Computed values

r²SCAN+rVV10 shifted to the HSE06 gap gives Eu(H$_{2}$SO$_{4}$)$_{2}$(HSO$_{4}$)$_{2}$ [P$\bar{1}$, triclinic] a refractive index at 53° from [001] at a wavelength of 589 nm of 1.52, a refractive index at 589 nm in a direction 22° from the b axis of 1.56 and a refractive index at 39° from [001] at a wavelength of 589 nm of 1.57.
r²SCAN+U gives FeNb3(PO4)6 [R3] a magnetic polarization J of 0.12 T.
DFT-HSE06 predicts that the barium copper titanium oxide Ba$_{4}$Cu$_{3}$TiO$_{9}$ [Pm$\bar{3}$n, cubic] has a calculated direct band gap of 2.94 eV.
r²SCAN+U gives cobalt(II) tellurite [Pnma, orthorhombic] an elastic modulus c$_{11}$ of 187 GPa, an elastic modulus c$_{12}$ of 63.2 GPa, an elastic modulus c$_{13}$ of 66.7 GPa, an elastic modulus c$_{22}$ of 149 GPa, an elastic modulus c$_{23}$ of 75.7 GPa and an elastic modulus c$_{33}$ of 156 GPa.
DFT-r2SCAN predicts that Zr$_{6}$RhAu$_{5}$ intermetallic [C2/m, monoclinic] has a PDOS(E$_{F}$) of zirconium 4d orbitals per eV per atom of Zr of 0.82, a PDOS(E$_{F}$) of rhodium 4d orbitals per eV per atom of Rh of 0.31 and a PDOS(E$_{F}$) of gold 5d orbitals per eV per atom of Au of 0.10.
r²SCAN+U predicts that Zn2CoTeO6 [C2/c] has a c-axis hole effective mass of 17 mₑ and an effective mass of holes in the b direction of 26 mₑ.
r²SCAN+rVV10 predicts that C22H28N2NiO10 [P-1] has a d$_{NN}$(H–O) of 0.97 Å, a d$_{NN}$(H–C) of 1.08 Å, a d$_{NN}$(C–O) of 1.26 Å, a d$_{NN}$(N–C) of 1.33 Å, a C–C nearest-neighbor distance of 1.37 Å and a d$_{NN}$(Ni–O) of 1.99 Å.
DFT-r2SCAN predicts that La2Ni3AgSn4 [P-4m2] has a spectral reflectance R(λ) at 450 nm of 40 %, a spectral reflectance R(λ) at 550 nm of 47 %, a spectral reflectance R(λ) at 633 nm of 48 % and a spectral reflectance R(λ) at 650 nm of 46 %.
DFT-r2SCAN gives Ti3PdN [Imma] a mean Bader basin volume V$_{Bader}$ of Ti of 10.2 Å3, a mean Bader basin volume V$_{Bader}$ of Pd of 26.2 Å3 and a mean Bader basin volume V$_{Bader}$ of N of 11.4 Å3.
DFT-r2SCAN gives CaNi$_{2}$Al$_{3}$ intermetallic [Cmcm, orthorhombic] a spectral reflectance R(λ) at 450 nm of 47 %, a spectral reflectance R(λ) at 550 nm of 44 %, a spectral reflectance R(λ) at 633 nm of 48 % and a spectral reflectance R(λ) at 650 nm of 48 %.
DFT-r2SCAN predicts that Sc$_{2}$CuAl$_{3}$ intermetallic [R$\bar{3}$m, rhombohedral] has a free-carrier plasma energy without interband screening of 4.77 eV, a smallest eigenvalue of the unscreened plasma frequency tensor of 4.61 eV, a lowest plasmon frequency of 15.25 eV, a plasmonic FOM (−Re ε/Im ε) at 633 nm of 0.22, a percentage of solar radiation absorbed by an opaque slab of 41 % and a visible transmittance T$_{vis}$ at a film thickness of 10 nm of 30 %.
DFT-r2SCAN predicts that Li2CaPuS4 [I-4m2] has an electron effective mass m* of 17.00 mₑ.
r²SCAN+rVV10 gives BiCmI$_{6}$ [C2, monoclinic] an average Bi Bader charge of 1.19 e, a ⟨q$_{Bader}$⟩(Cm) of 1.79 e and an average I Bader charge of -0.50 e.
DFT-HSE06 predicts that potassium hexachloromanganate(II) [Im$\bar{3}$m, cubic] has a calculated direct band gap of 5.07 eV.
r²SCAN+U gives Na₃UI₂Br₆ [C2/m, monoclinic] a spin splitting between the valence band edges of 0.00 eV and an absolute difference between majority- and minority-spin CBM energies of 0.72 eV.
r²SCAN+rVV10 gives Ga$_{2}$SnBi$_{2}$ intermetallic [P4/mbm, tetragonal] a spectral reflectance R(λ) at 450 nm of 79 %, a spectral reflectance R(λ) at 550 nm of 80 %, a spectral reflectance R(λ) at 633 nm of 81 % and a spectral reflectance R(λ) at 650 nm of 81 %.